Task: estimate the LAK + Boltzmann transport with a constant relaxation time result for Ni2SeTaTe [Pnma] (r²SCAN meta-GGA geometry, axes labelled c, a, b from longest to shortest) (remark: the same calculation in r2SCAN missed its lab check on Hall coefficients for a constant mean free path; without dispersion, so weakly bound layers or chains may lie too far apart; a component's sign depends on the scattering that is assumed; so anisotropic that a polycrystal's value can lie far from the mean; numerically unsure, as it hardly conducts in one direction).
Answer: weak-field ordinary Hall coefficient at 295 K with the magnetic field along the a axis -2.84 ×10⁻¹⁰ m³/C, ordinary low-field Hall coefficient RH for B ∥ b at 295 K (negative for electrons) 0.183 ×10⁻¹⁰ m³/C, initial slope dρ_H/dB of the ordinary Hall resistivity at 295 K for B ∥ c (negative if electron-like) 6.06 ×10⁻¹⁰ m³/C and ordinary Hall effect (OHE) coefficient averaged over orientations at 295 K (weak field, negative for electrons) 1.14 ×10⁻¹⁰ m³/C

Task: estimate the HSE06 + Boltzmann transport with a constant relaxation time result for Ga9Rh2 [P2_1/c] (r²SCAN meta-GGA geometry, axes labelled c, a, b from longest to shortest) (remark: the same calculation in r2SCAN missed its lab check on Hall coefficients for a constant mean free path).
Answer: ordinary Hall effect (OHE) coefficient averaged over orientations at 295 K (weak field, negative for electrons) 2.31 ×10⁻¹⁰ m³/C

Task: estimate the r2SCAN+SOC + Boltzmann transport with a constant mean free path result for Hf3Ni7 [P-1] (r²SCAN geometry, a < b < c setting) (remark: the same calculation in r2SCAN missed its lab check).
Answer: ordinary Hall effect (OHE) coefficient averaged over orientations at 295 K (weak field, negative for electrons) 1.68 ×10⁻¹⁰ m³/C

Task: estimate the r2SCAN+SOC + Boltzmann transport with a constant relaxation time result for Zr7P4 [C2/m] (r2SCAN structure, axes b < c < a) (remark: the same calculation in r2SCAN missed its lab check on Hall coefficients for a constant mean free path; the mean Hall coefficient's sign depends on the scattering that is assumed; so anisotropic that a polycrystal's value can lie far from the mean).
Answer: ordinary Hall effect (OHE) coefficient averaged over orientations at 295 K (weak field, negative for electrons) 4.40 ×10⁻¹⁰ m³/C

Task: estimate the r2SCAN+SOC + Boltzmann transport with a constant mean free path result for AlB2-type BaGa2 (at the r2SCAN equilibrium geometry) (remark: the same calculation in r2SCAN missed its lab check; the mean Hall coefficient's sign depends on the scattering that is assumed; so anisotropic that a polycrystal's value can lie far from the mean).
Answer: weak-field ordinary Hall coefficient at 295 K with the magnetic field along the a axis -15.9 ×10⁻¹⁰ m³/C, initial slope dρ_H/dB of the ordinary Hall resistivity at 295 K for B ∥ c (negative if electron-like) 6.36 ×10⁻¹⁰ m³/C and ordinary Hall effect (OHE) coefficient averaged over orientations at 295 K (weak field, negative for electrons) -8.46 ×10⁻¹⁰ m³/C

Task: estimate the LAK + Boltzmann transport with a constant mean free path result for L10 HgPt (at the r2SCAN equilibrium geometry) (remark: the same calculation in r2SCAN missed its lab check; the mean Hall coefficient's sign depends on the scattering that is assumed).
Answer: weak-field ordinary Hall coefficient at 295 K with the magnetic field along the a axis -0.561 ×10⁻¹⁰ m³/C, initial slope dρ_H/dB of the ordinary Hall resistivity at 295 K for B ∥ c (negative if electron-like) 2.10 ×10⁻¹⁰ m³/C and ordinary Hall effect (OHE) coefficient averaged over orientations at 295 K (weak field, negative for electrons) 0.326 ×10⁻¹⁰ m³/C

Q: What does r2SCAN + Boltzmann transport with a constant relaxation time give for GaLiMg2 [Fm-3m] (at the r2SCAN equilibrium geometry) (remark: this method missed its lab check on Hall coefficients for a constant mean free path)?
A: The ordinary Hall effect (OHE) coefficient at 295 K (weak field, negative for electrons) is 7.85 ×10⁻¹⁰ m³/C.

Q: What does r2SCAN + Boltzmann transport with a constant relaxation time give for γ′-AlCu3 (r2SCAN cell and atomic positions, with b > c > a) (remark: this method missed its lab check on Hall coefficients for a constant mean free path)?
A: The weak-field ordinary Hall coefficient at 295 K with the magnetic field along the a axis is 1.43 ×10⁻¹⁰ m³/C, the ordinary low-field Hall coefficient RH for B ∥ b at 295 K (negative for electrons) is 0.087 ×10⁻¹⁰ m³/C, the initial slope dρ_H/dB of the ordinary Hall resistivity at 295 K for B ∥ c (negative if electron-like) is 0.204 ×10⁻¹⁰ m³/C and the ordinary Hall effect (OHE) coefficient averaged over orientations at 295 K (weak field, negative for electrons) is 0.575 ×10⁻¹⁰ m³/C.

Q: What does r2SCAN + Boltzmann transport with a constant mean free path give for C15b AuBe5 (at the r2SCAN equilibrium geometry) (remark: this method missed its lab check)?
A: The ordinary Hall effect (OHE) coefficient at 295 K (weak field, negative for electrons) is -1.32 ×10⁻¹⁰ m³/C.

Task: estimate the r2SCAN+SOC + Boltzmann transport with a constant mean free path result for H4Ti2Zr [Fd-3m] (at the r2SCAN equilibrium geometry) (remark: the same calculation in r2SCAN missed its lab check; its Fermi surface is small, so slight doping could change this greatly).
Answer: ordinary Hall effect (OHE) coefficient at 295 K (weak field, negative for electrons) 96.2 ×10⁻¹⁰ m³/C

Q: What does PBEsol + Boltzmann transport with a constant relaxation time give for Y2Ni3Si5 [Ibam] (r2SCAN structure, axes c < a < b) (remark: the same calculation in r2SCAN missed its lab check on Hall coefficients for a constant mean free path)?
A: The weak-field ordinary Hall coefficient at 295 K with the magnetic field along the a axis is 8.47 ×10⁻¹⁰ m³/C, the ordinary low-field Hall coefficient RH for B ∥ b at 295 K (negative for electrons) is 9.64 ×10⁻¹⁰ m³/C, the initial slope dρ_H/dB of the ordinary Hall resistivity at 295 K for B ∥ c (negative if electron-like) is 14.1 ×10⁻¹⁰ m³/C and the ordinary Hall effect (OHE) coefficient averaged over orientations at 295 K (weak field, negative for electrons) is 10.7 ×10⁻¹⁰ m³/C.

Task: estimate the r2SCAN + Boltzmann transport with electron-phonon scattering result for inverse perovskite CInTi3 (remark: this method missed its lab check on Hall coefficients for a constant mean free path).
Answer: ordinary Hall effect (OHE) coefficient at 295 K (weak field, negative for electrons) 2.10 ×10⁻¹⁰ m³/C and μ_Hall (T = 295 K, e-ph scattering only) 4.9 cm² V⁻¹ s⁻¹

Q: What does LAK + Boltzmann transport with a constant relaxation time give for IrSn4 [Ccce] (r²SCAN geometry, c < a < b setting) (remark: the same calculation in r2SCAN missed its lab check on Hall coefficients for a constant mean free path)?
A: The weak-field ordinary Hall coefficient at 295 K with the magnetic field along the a axis is 3.71 ×10⁻¹⁰ m³/C, the ordinary low-field Hall coefficient RH for B ∥ b at 295 K (negative for electrons) is 5.80 ×10⁻¹⁰ m³/C, the initial slope dρ_H/dB of the ordinary Hall resistivity at 295 K for B ∥ c (negative if electron-like) is 6.00 ×10⁻¹⁰ m³/C and the ordinary Hall effect (OHE) coefficient averaged over orientations at 295 K (weak field, negative for electrons) is 5.17 ×10⁻¹⁰ m³/C.

Task: estimate the HSE06 + Boltzmann transport with a constant relaxation time result for Ni2Ta9S6 [P-62m] (r2SCAN structure) (remark: the same calculation in r2SCAN missed its lab check on Hall coefficients for a constant mean free path; so anisotropic that a polycrystal's value can lie far from the mean).
Answer: weak-field ordinary Hall coefficient at 295 K with the magnetic field along the a axis 0.822 ×10⁻¹⁰ m³/C, initial slope dρ_H/dB of the ordinary Hall resistivity at 295 K for B ∥ c (negative if electron-like) 153 ×10⁻¹⁰ m³/C and ordinary Hall effect (OHE) coefficient averaged over orientations at 295 K (weak field, negative for electrons) 51.6 ×10⁻¹⁰ m³/C

Q: What does PBEsol + Boltzmann transport with a constant mean free path give for C2LuNi [Amm2] (r²SCAN geometry, a < b < c setting) (remark: the same calculation in r2SCAN missed its lab check; the lattice has imaginary phonons at 295 K in one or more functionals; a component's sign depends on the scattering that is assumed; so anisotropic that a polycrystal's value can lie far from the mean)?
A: The weak-field ordinary Hall coefficient at 295 K with the magnetic field along the a axis is 21.7 ×10⁻¹⁰ m³/C, the ordinary low-field Hall coefficient RH for B ∥ b at 295 K (negative for electrons) is -2.03 ×10⁻¹⁰ m³/C, the initial slope dρ_H/dB of the ordinary Hall resistivity at 295 K for B ∥ c (negative if electron-like) is -1.10 ×10⁻¹⁰ m³/C and the ordinary Hall effect (OHE) coefficient averaged over orientations at 295 K (weak field, negative for electrons) is 6.20 ×10⁻¹⁰ m³/C.

Q: What does r2SCAN + Boltzmann transport with a constant mean free path give for Al3Ni2Y [P6/mmm] (at the r2SCAN equilibrium geometry) (remark: this method missed its lab check; the mean Hall coefficient's sign depends on the scattering that is assumed)?
A: The weak-field ordinary Hall coefficient at 295 K with the magnetic field along the a axis is 1.57 ×10⁻¹⁰ m³/C, the initial slope dρ_H/dB of the ordinary Hall resistivity at 295 K for B ∥ c (negative if electron-like) is -10.5 ×10⁻¹⁰ m³/C and the ordinary Hall effect (OHE) coefficient averaged over orientations at 295 K (weak field, negative for electrons) is -2.45 ×10⁻¹⁰ m³/C.